First-principles data

According to mBEEF, YNiSb in P63/mmc (lattice fixed to that of YNiAs) has a density of states within about 0.2 eV of the Fermi energy of 0.480 states/eV per atom and a largest atomic spin magnetic moment of 0.000 Bohr magnetons.

According to PBEsol, VFe3 in I4/mmm (remark: doubtful) has a density of states within about 0.2 eV of the Fermi energy of 0.921 states/eV per atom, an average Fermi velocity of 3.237 10⁵ m/s, a DOS spin polarization near EF of -40.93 % and a largest atomic spin magnetic moment of 2.105 Bohr magnetons.

At the r2SCAN level, CaMg3Au4 in P4/mmm shows a density of states within about 0.2 eV of the Fermi energy of 0.313 states/eV per atom.

At the OFR2 level, Mg2Sc2Ag3 in R-3m shows a density of states within about 0.2 eV of the Fermi energy of 0.534 states/eV per atom.

According to LDA, In4NP3 in R3m ((0001) biaxial strain, ε = +3%) (remark: doubtful: the average over energy may be far from the value at the Fermi level itself, and can even change the other way) has a density of states within about 0.2 eV of the Fermi energy of 0.061 states/eV per atom.

According to HSE06, Mg5GaSn in P4/mmm has a density of states within about 0.2 eV of the Fermi energy of 0.241 states/eV per atom.

According to optB88-vdW, Zr5Mo in C2/m has a density of states within about 0.2 eV of the Fermi energy of 1.338 states/eV per atom.

At the HSE06 level, Nb5Ag in Cmmm (-3% uniaxial strain along [100]) shows a density of states within about 0.2 eV of the Fermi energy of 0.749 states/eV per atom, an energy difference ΔE with respect to the unstrained lattice of 2.865 meV per atom and a tension-positive uniaxial stress of -2.062 GPa.

At the WC level, Cr2Mn in Cmcm (-1.6% biaxial strain in the (010) plane) shows a density of states within about 0.2 eV of the Fermi energy of 1.222 states/eV per atom.

According to rSCAN, Ba2CuZnGe2 in P-6m2 (lattice fixed to that of Ba2CuZnSn2) has a density of states within about 0.2 eV of the Fermi energy of 0.645 states/eV per atom.

According to HSE06, Zr3TaC2N2 in R-3m ((0001) biaxial strain, ε = +3%) has a density of states within about 0.2 eV of the Fermi energy of 0.271 states/eV per atom, an energy difference ΔE with respect to the unstrained lattice of 34.48 meV per atom and a mean biaxial stress (tension positive) of 14.99 GPa.

According to PBEsol, NbWSiC3 in P3m1 ((10-10) biaxial strain, ε = -0.8%) has a density of states within about 0.2 eV of the Fermi energy of 0.428 states/eV per atom, an energy difference ΔE with respect to the unstrained lattice of 2.161 meV per atom and a mean biaxial stress (tension positive) of -3.604 GPa.